According to ωB97M-V/SMD//B3LYP-D4 with 12 explicit outer waters plus a DLPNO-CCSD(T) correction found without them, ZnBr(H2O)5+ + Br- = ZnBr2(H2O)2 + 3 H2O (aqueous) (remark: the same calculation in ωB97M-V/SMD missed its lab check; the method's mean absolute error on like measurements is 2.3 log units; a structure keeps a stray imaginary mode) has a log10 of the complex formation constant at 25 °C of 4.4. At the ωB97M-V//r2SCAN+rVV10 level, the ligand transfer O* + GeF4 → O-GeF3* + F*, which hands F to a top Mo atom (originally bonded to 6 O) on bare α-MoO3(010) (1.29 nm² cell) (remark: not checked against measurements; the slab may be too thin) shows a barrier height measured from the adsorbed state of 0.92 eV, a transition-state energy relative to the separated reactants of 0.55 eV, a backward reaction barrier of 0.13 eV and an overall barrier height, max(E_j − E_i) for state j after state i of 0.92 eV. At the LAK on r2SCAN geometries level, cubic BN (F-43m) doped with Ge on 3.12% of the B sites (2.7×10²¹ cm⁻³) (periodic array of neutral dopants, at the undoped r2SCAN lattice, no spin-orbit coupling) (remark: the same calculation in HSE06 missed its lab check) shows a calculated shift in bandgap energy from the undoped to the doped crystal (host-like band edges) of -0.195 eV. At the optB86b-vdW on r2SCAN geometries level, vacancy-assisted platinum migration in orthorhombic rhodium monosilicide (Pnma) (on Si's site, paired with a vacancy of Si, axes b < a < c) (remark: the same calculation in r2SCAN missed its lab check; an upper bound) shows an extrinsic diffusion activation energy (fixed vacancy concentration) of 0.19 eV. At the PBEsol + Landauer transport level, Ta at the Σ9 (221)[1-10] symmetric tilt grain boundary in fcc Ir (substituting for Ir, 2.25 solute atoms per nm²) (remark: the same calculation in r2SCAN missed its lab check on pure metals' clean boundaries; may not be converged) shows a solute-induced increase in specific grain boundary resistance of 0.135 fΩ m², a specific resistance of 0.745 fΩ m², a mean electron reflectivity of 59.6 % and an areal Landauer conductance of 0.7997 ×10¹⁵ S/m². At the r2SCAN+rVV10//rev-vdW-DF2 level, Zn(C2H5)2 on C2H5/Ru(0001) at a precoverage of 4.9 C2H5/nm² (1.02 nm² cell) (remark: the same calculation in rev-vdW-DF2 missed its lab check on clean surfaces; an adsorbed state may be short-lived; the layer has a lower arrangement that the search missed; the search may have missed a lower arrangement of the layer) shows an energy of adsorption (negative = exothermic) of -1.35 eV. At the transition-state theory with Eckart tunneling on ωB97M-V//ωB97X-D3(BJ) level, the gas-phase ligand-exchange reaction MoCl4 + GeH4 → MoHCl3 + GeH3Cl (remark: not checked against measurements) shows a common logarithm of the high-pressure limiting rate coefficient in cm³ molecule⁻¹ s⁻¹ at 100 °C of -28.1, a common logarithm of the high-pressure limiting rate coefficient in cm³ molecule⁻¹ s⁻¹ at 200 °C of -24.9, a common logarithm of the high-pressure limiting rate coefficient in cm³ molecule⁻¹ s⁻¹ at 300 °C of -22.7 and a common logarithm of the high-pressure limiting rate coefficient in cm³ molecule⁻¹ s⁻¹ at 400 °C of -21.2. At the DFT-r2SCAN level, copper substituting for gallium paired with silicon substituting for gallium in zinc-blende gallium(III) arsenide (charge -1, Cs symmetry, local vibrational mode: the 3rd highest of 3) shows a harmonic frequency of 361 cm⁻¹, a harmonic wavenumber for a supercell of 64 lattice sites with single-k-point sampling of 362 cm⁻¹ and a harmonic LVM frequency ω with ³⁰Si instead of ²⁸Si as the defect Si atom of 351 cm⁻¹. At the DFT-PBEsol level, Zn_5 adsorbed on pristine rutile TiO2(110) (lowest form found, unreacted with the surface) (remark: the same calculation in r2SCAN+rVV10 missed its lab check; depends on the slab's thickness) shows a cluster binding energy per atom vs. separated adatoms on the surface (positive = bound) of 0.65 eV, a detachment energy of one atom to an isolated adatom of 0.43 eV, an E_f/atom, referenced to the bulk metal of 0.68 eV, an E_bind per atom, free-atom reference (positive = stable) of 0.90 eV and a dissociation energy into adsorbed 3-atom and 2-atom clusters of 0.06 eV. At the HSE06-D3(BJ)//r2SCAN+rVV10 level, the reaction GeH3SiH3(g) → GeH2SiH3* + H* (dissociative adsorption) at the two atoms of one dimer (bare Ge and bare Ge) on clean Ge(001)-2x1 (2.56 nm² cell) (remark: not checked against measurements) shows a binding energy before reaction (negative if bound) of -0.78 eV and an energy change on going from the separated reactants to the product of -2.09 eV. At the r2SCAN ΔSCF level, magnesium substituting for silicon paired with titanium substituting for silicon in β-trisilicon tetranitride (P63/m) (charge -2, atom: Ti with 4 N at 1.77 to 1.92 Å, part of the defect) (remark: such values missed their lab check, which had only other elements) shows a ΔE_B(Ti 2p) relative to Ti_Si (q = 0) of -1.41 eV, a Ti 2p initial-state CLS vs. Ti_Si (q = 0) of -1.55 eV and a Ti 2p XPS shift due to final-state effects (referenced to titanium substituting for silicon in the 0 charge state) of 0.14 eV. According to r2SCAN molecular dynamics, one impact of a neutral 25 eV Cl atom on fluorinated (-111) facet of m-HfO2 carrying 18.3 F per nm² (incident along the normal, aimed at a point 0.1 Å from the highest Hf atom, on a line that passes 0.54 Å from F 1.8 Å above the top and 0.10 Å from Hf at the top, slab at 0 K) (remark: not checked against measurements; one trajectory, not a mean) has a relaxed depth d of the Cl that remains, measured down from the host's highest atom of -2.0 Å, a number of lost slab bonds between the atoms that remain, after relaxing of 2 and a bond formation count in the slab between the remaining atoms, after relaxing of 2. At the r2SCAN on r2SCAN+rVV10 geometries level, an O atom (bonded to 3 W of the surface) of reacted SOCl2 (split into S (on W), O (on W) and 2 × Cl (on W)) on bare W(110) (coverage 0.88 per nm²) (remark: other products may be lower) shows an initial-state Bader charge of O (no core hole) of -1.15 e, an atoms-in-molecules (AIM) charge on O with the core vacancy present and its charge counted of -0.78 e and a change in adsorbate Bader electron population from the ground state to the core-hole state (overestimates electron transfer) of 0.65. At the DFT-r2SCAN level, an O atom (bonded to 1 In, 1 Ga and 1 Zn; 3.69 Å from the defect) at interstitial H (charge +1; as a hydroxyl; nearest metals Ga at 2.4 Å, In at 2.8 Å, Ga at 2.8 Å, Ga at 3.0 Å and In at 3.1 Å) in amorphous In-Ga-Zn-O (In:Ga:Zn = 1:4:1) (remark: not checked against measurements; a learned potential made the glass; without the cell's charged background, about 0.2 eV higher per unit of positive charge; with the core hole its sign may differ) shows an initial-state O 1s core-level binding energy shift relative to the O average in the defect-free film of -0.49 eV and an initial-state O 1s core-level binding energy shift relative to the same atom in the defect-free structure of 0.04 eV. According to harmonic transition-state theory on optB88-vdW//rev-vdW-DF2, the reaction Rh(CH2CHCHCH2)(Cp)* → Rh(CH2CHCHCH)(Cp)* + H* on Rh(100) (remark: the same calculation in rev-vdW-DF2 missed its lab check on barriers; it probably has a faster way to split) has a log10 of the reactive sticking coefficient at 300 °C of 0.0. According to PW6B95-D3(BJ)//ωB97X-D3(BJ), the bimolecular gas-phase addition step H2S + RuOF4 → Ru(OH)(SH)F4 (remark: not checked against measurements; spin-contaminated; a far lower saddle may exist) has an enthalpic barrier at 298 K from infinitely separated reactants along the singlet reaction path of 116.8 kJ mol⁻¹.